DFT results

amorphous In-Ga-Zn oxide (In:Ga:Zn = 5:1:3), O atom (neighbours Ga at 1.81 Å (which has 4 O), Zn at 1.92 Å (4 O), In at 2.11 Å (5 O); 2.8 Å from the defect) at an O vacancy (charge 0; the missing O was bonded to 2 In, 1 Ga and 1 Zn; nearest metals Ga at 1.8 Å, In at 2.1 Å, In at 2.1 Å, Zn at 2.5 Å and Ga at 3.5 Å), 1 eV broadening, energy scale calibrated to ZnO's measured peak by r2SCAN with half a core hole (remark: not checked against measurements; a learned potential made the glass) -> peak cross-section of the O K-edge absorption (1st of 3 peaks) 0.61 Mb, peak cross-section of the O K-edge absorption (2nd of 3 peaks) 1.23 Mb, peak cross-section of the O K-edge absorption (3rd of 3 peaks) 0.59 Mb
reaction Ru(acac)3* → Ru(CH3C(O)CHC(CH2)O)(acac)2* + H* on Ru(0001) precovered with 3.8 NH per nm², 1.59 nm² cell, acac: acetylacetonate by harmonic transition-state theory on r2SCAN+rVV10//rev-vdW-DF2 (remark: the same calculation in rev-vdW-DF2 missed its lab check on clean surfaces' barriers; may be too fast, as any rise to the separated fragments isn't counted) -> log10 of the forward rate constant in s⁻¹ (200 °C) 13.0, log10 of the forward rate constant in s⁻¹ (300 °C) 13.1, log10 of the forward rate constant in s⁻¹ (400 °C) 13.1
interstitial O in a stack of orthorhombic Hf0.5Zr0.5O2 between W(001) electrodes with 6.0 more O per nm², separation of 1.9 Å from the electrode's top atomic plane facing interface 1, areal concentration 7.5×10¹³ cm⁻² by DFT (PBEsol) (remark: one site in one model; the defect moves or rebonds away from this site) -> number of Bader electrons that the electrode gains from the defect -0.97, Bader charge of the O atom -1.22 e
isolated MgO(210) slab of 19 cation planes built from the B1 (Fm-3m) phase, zero adsorbate coverage by LDA on r2SCAN+rVV10 geometries (remark: not checked against measurements) -> surface energy (mean of both faces) 1.94 J/m², energy relative to the bulk rock salt (Fm-3m) phase 249.7 meV per cation, magnitude of the difference between its faces' vacuum levels 0.00 eV
H₃PO₄-facilitated splitting of the Si–N linkage of Si(NH₂)(OH)₂-NHSiH₃ (a molecular model of silicon nitride) by water in aqueous media, associative attack at 1 molar etchant, with 3 more water molecules included explicitly by LC-ωPBE-D3(BJ)/SMD//B3LYP-D4 (remark: this method missed its lab check; the change with temperature is unreliable; probably overstates the barrier, as another protonated group would leave first; ωB97M-V's Si-N barriers are far below those from measured etch rates) -> log10 of the Eyring rate per bond in s⁻¹ (80 °C, 1 mol/L of etchant) 5.1, log10 of the Eyring rate per bond in s⁻¹ (160 °C, 1 mol/L of etchant) 6.7
amorphous Ga-Zn mixed oxide with a molar Ga-to-Zn ratio of 2:1, O atom (bonded to 2 Ga and 2 Zn; to 2 Ga and 1 Zn without the defect; 2.89 Å from the defect) at an O vacancy holding one H (charge -1; as H on metal; the missing O was bonded to 3 Ga; nearest metals Ga at 1.8 Å, Ga at 2.4 Å, Ga at 2.5 Å, Ga at 2.6 Å and Zn at 3.0 Å) by HSE06 on r2SCAN geometries (remark: such values missed their lab check; a learned potential made the glass; metals trap two of the electrons, and in HSE06 such forms are almost never as stable as charge +1) -> quadrupole coupling C_Q of ¹⁷O 2.73 MHz
isolated slab of 6 cation layers cleaved from bulk rutile GeO₂ (P42/mnm) along the (110) plane, zero adsorbate coverage by one-shot HSE06 on r2SCAN+rVV10 orbitals and geometries (remark: this method missed its lab check; the k-mesh can miss a band edge) -> ionisation energy (from the bulk band edge, mean of both faces) 9.38 eV
Co adatom on a free-standing 1H-WSe₂ monolayer with a nearest-neighbour Se divacancy in the top layer by r2SCAN+rVV10 (remark: not checked against measurements; assumes that the spin changes freely) -> barrier to pass through the sheet from where it lands (from above) 2.90 eV, barrier to pass through the sheet from where it lands (from below) 1.01 eV